ScGe (010)/Al (110)
functional: r²SCAN+rVV10
work of separation (WoS): 2.02 J/m2
shortest interfacial contact distance: 2.55 Å
contact potential: -1.38 eV

I41/amd TaBO4(100) on P4mm BaTiO3(110)
functional: r²SCAN+rVV10
work of separation (WoS): 2.10 J/m2
shortest interfacial contact distance: 2.02 Å
interface dipole potential: 2.31 eV

rhombohedral BaTiO3 (11-20)/Mg3NF3 (100)
functional: r²SCAN+rVV10
work of separation (WoS): 0.73 J/m2
shortest interfacial contact distance: 2.02 Å
interface dipole potential: -0.65 eV

Si2N2O (110)/rhombohedral LaAlO3 (0001)
functional: r²SCAN+rVV10
work of separation (WoS): 2.12 J/m2
shortest interfacial contact distance: 1.68 Å
interface dipole potential: 2.80 eV

PtSn (10-10)/CaO (100)
functional: r²SCAN+rVV10
remark: this method failed a lab check: work of separation
work of separation (WoS): 0.74 J/m2

zabuyelite-structured Li2CO3 (001)–Pt (111) interface
functional: r²SCAN+rVV10
remark: this method failed a lab check: a work of adhesion's change between two substrates
interfacial cleavage energy: 0.50 J/m2
work of adhesion (capped at twice the metal surface energy): 0.50 J/m2
contact angle: 140 degrees

GdVO4 (100)/Ba3P4 (010)
functional: r²SCAN+rVV10
work of separation (WoS): 0.75 J/m2
shortest interfacial contact distance: 2.66 Å
interface dipole potential: 1.33 eV

baryte-structured BaSO4 (001)–Cu (001) interface
functional: r²SCAN+rVV10
remark: this method failed a lab check: a work of adhesion's change between two substrates
interfacial cleavage energy: 0.49 J/m2
work of adhesion (capped at twice the metal surface energy): 0.49 J/m2
contact angle: 139 degrees

CdCN2 (01-12)/Bi2TeO6 (010)
functional: r²SCAN+rVV10
work of separation (WoS): 0.83 J/m2
shortest interfacial contact distance: 2.25 Å
interface dipole potential: -1.29 eV

GaSb (110)/RbYS2 (10-14)
functional: r²SCAN+rVV10
work of separation (WoS): 0.39 J/m2
shortest interfacial contact distance: 2.45 Å
interface dipole potential: 1.37 eV

CdSnAs2 (110)/cubic CuI (110)
functional: r²SCAN+rVV10
interfacial separation energy per unit area: 0.84 J/m2
shortest interfacial contact distance: 2.30 Å
interface dipole energy: 0.02 eV

AlSb (110)/PbO (100)
functional: r²SCAN+rVV10
work of separation (WoS): 0.25 J/m2
shortest interfacial contact distance: 3.84 Å
interface dipole potential: 0.15 eV

TiN (100)/Sn (101)
functional: r²SCAN+rVV10
work of separation (WoS): 0.98 J/m2
shortest interfacial contact distance: 2.54 Å
contact potential: -1.36 eV

Cr(110) on Ti-ended PbTiO3(100) (tetragonal perovskite structure)
functional: r²SCAN+rVV10
remark: this method failed a lab check: a work of adhesion's change between two substrates
interfacial cleavage energy: 1.91 J/m2
work of adhesion (capped at twice the metal surface energy): 1.91 J/m2
contact angle: 113 degrees

K2SnCl6 (110)/LiZnP (110)
functional: r²SCAN+rVV10
work of separation (WoS): 0.55 J/m2
shortest interfacial contact distance: 2.19 Å
interface dipole potential: 0.24 eV

R-3m GaGeTe(0001) on Pnma YAlO3(110)
functional: r²SCAN+rVV10
work of separation (WoS): 0.33 J/m2
shortest interfacial contact distance: 3.20 Å
interface dipole potential: -0.12 eV

AcH2 (110)/MgAl2O4 (110)
functional: r²SCAN+rVV10
remark: this method failed a lab check: work of separation
work of separation (WoS): 1.27 J/m2

Mg(0001) on B-ended VB2(0001) (aluminium diboride structure)
functional: r²SCAN+rVV10
interfacial cleavage energy: 3.08 J/m2
work of adhesion (capped at twice the metal surface energy): 1.33 J/m2
contact angle: 0 degrees
interface spacing: 1.77 Å

Pm-3m ScAl3(110) on I-42d CuGaTe2(110)
functional: r²SCAN+rVV10
remark: this method failed a lab check: work of separation
work of separation (WoS): 1.54 J/m2

Fe2P-structured Pd2Si (10−11)–Cr (110) interface
functional: r²SCAN+rVV10
interfacial cleavage energy: 3.29 J/m2
work of adhesion (capped at twice the metal surface energy): 3.29 J/m2
contact angle: 87 degrees
interface spacing: 2.01 Å

In2O3 (110)/MgWO4 (110)
functional: r²SCAN+rVV10
work of separation (WoS): 2.10 J/m2
shortest interfacial contact distance: 1.96 Å
interface dipole potential: -0.88 eV

P63/mmc Na3As(0001) on R-3m Sb2Te3(0001)
functional: r²SCAN+rVV10
work of separation (WoS): 0.45 J/m2
shortest interfacial contact distance: 3.18 Å
interface dipole potential: -1.59 eV

Nb5Si3 (100)/Fe2B (001)
functional: r²SCAN+rVV10
work of separation (WoS): 4.41 J/m2
shortest interfacial contact distance: 2.09 Å
contact potential: -0.88 eV

MoSe2 (0001)/WSe2 (0001)
functional: r²SCAN+rVV10
work of separation (WoS): 0.38 J/m2
shortest interfacial contact distance: 3.70 Å
interface dipole potential: 0.09 eV

Sb2Te2Se (0001)/Sr2GeSe4 (100)
functional: r²SCAN+rVV10
work of separation (WoS): 0.30 J/m2
shortest interfacial contact distance: 3.25 Å
interface dipole potential: 0.31 eV

CaTe (100)/tetragonal HfO2 (001)
functional: r²SCAN+rVV10
work of separation (WoS): 0.76 J/m2
shortest interfacial contact distance: 2.25 Å
interface dipole potential: -0.42 eV

cubic CdSe (110)/HoNiSb (110)
functional: r²SCAN+rVV10
work of separation (WoS): 1.78 J/m2
shortest interfacial contact distance: 2.48 Å
interface dipole potential: 0.92 eV

O-terminated delafossite-structured PdCoO2 (0001)–Ni (001) interface
functional: r²SCAN+rVV10
interfacial cleavage energy: 3.93 J/m2
work of adhesion (capped at twice the metal surface energy): 3.93 J/m2
contact angle: 70 degrees
interface spacing: 1.75 Å

Ti2AlN (0001)/LuRh2 (111)
functional: r²SCAN+rVV10
work of separation (WoS): 5.46 J/m2
shortest interfacial contact distance: 2.58 Å
contact potential: -0.34 eV

YP (100)/TiAl (110)
functional: r²SCAN+rVV10
work of separation (WoS): 2.16 J/m2
shortest interfacial contact distance: 2.50 Å
contact potential: -0.13 eV

fluorite-structured ThO2 (111)–Ga (010) interface
functional: r²SCAN+rVV10
remark: this method failed a lab check: a work of adhesion's change between two substrates
interfacial cleavage energy: 0.56 J/m2
work of adhesion (capped at twice the metal surface energy): 0.56 J/m2
contact angle: 125 degrees

Ta-terminated TaN (0001) (ε-TaN type)–Pd (111) interface
functional: r²SCAN+rVV10
remark: this method failed its lab check
interfacial cleavage energy: 5.74 J/m2
work of adhesion (capped at twice the metal surface energy): 3.78 J/m2
contact angle: 0 degrees